First-principles data

crystal & space group & theory & remark & bulk modulus [GPa] \\
\hline
Cs$_2$Tl$_3$IBr$_4$ & No. 8 & PET-MAD-S 1.6+D3(BJ) (machine-learned potential) & - & 14 \\
Zr$_3$O$_2$ & No. 167 & SevenNet-l3i5 (machine-learned potential) & - & 228 \\
PtCu$_3$Zn & No. 12 & PET-MAD-S 1.6 (machine-learned potential) & - & 146 \\
Fe$_3$Co$_2$Ni & No. 156 & DFT (PBEsol) & not the ground state; doubtful & 168 \\
YLuAu$_6$ & No. 25 & DFT (r2SCAN) & - & 117 \\
Rh$_7$Co$_2$ & No. 162 & SevenNet-l3i5 (machine-learned potential) & not the ground state & 214 \\
Sc$_6$O$_5$ & No. 12 & MACE-MPA-0 (machine-learned potential) & - & 169 \\
Ca2SiTeSe3 & Amm2 & DFT (PBEsol) & - & 39 \\
Pd8InGa2 & Immm & PET-OMAD-S (machine-learned potential) & - & 159 \\
Zr$_4$CoNi$_3$Bi$_4$ & No. 215 & DFT (r2SCAN) & - & 118 \\
YCu4Al2 & I4/mmm & DFT (PBEsol) & - & 121 \\
Ga$_4$AlP$_3$As$_2$ & No. 160 & MACE-MPA-0 (machine-learned potential) & - & 80 \\
ScNbPt$_2$Sn$_2$ & No. 31 & DFT (PBEsol) & - & 145 \\
Ta6RhPt5 & Immm & DFT (PBEsol) & - & 270 \\
ordered Al$_{0.5}$In$_{0.5}$N & No. 65 & DFT (PBEsol) & - & 155 \\
BaCa3W2O6F8 & P1 & PET-OMAD-S (machine-learned potential) & - & 43 \\
AgZn2BO4 & I-42m & DFT (PBEsol) & - & 163 \\
Zr$_2$Ge & No. 139 & PET-OMat-S (machine-learned potential) & - & 111 \\
ScTi$_3$AsP & No. 38 & PET-OMAD-S (machine-learned potential) & - & 125 \\
RbCdInBr6 & P312 & DFT (LDA) & doubtful: it relaxed to a cell whose proportions differ from the given one's by over 8% & 28 \\
IrRhNi$_2$Al$_4$ & No. 166 & DFT (PBEsol) & - & 197 \\
FeIr$_2$Ni$_8$ & No. 12 & MACE-MPA-0 (machine-learned potential) & - & 241 \\
La2Al4SnSi3 & Amm2 & PET-OMat-S (machine-learned potential) & doubtful: it relaxed to a cell whose proportions differ from the given one's by over 8% & 68 \\
Pb6STeSe4 & Cm & MACE-MPA-0 (machine-learned potential) & - & 43 \\
VRh$_2$Pt & No. 40 & PET-OMat-S (machine-learned potential) & - & 241 \\
YScPd & No. 62 & DFT (PBEsol) & - & 80 \\
ZrRuRhGa & F-43m & PET-OMat-S (machine-learned potential) & - & 184 \\
Ti$_2$AgAl$_3$ & No. 156 & DFT (PBEsol) & - & 105 \\
Ti2WCu & P4/mmm & PET-OMAD-S (machine-learned potential) & - & 149 \\
Mg2Y2AgAu3 & I4mm & DFT (r2SCAN) & - & 79 \\
CaAuSb & No. 186 & DFT (r2SCAN) & - & 50 \\
Zr$_2$PdGa & No. 123 & hybrid DFT (HSE06) & - & 125 \\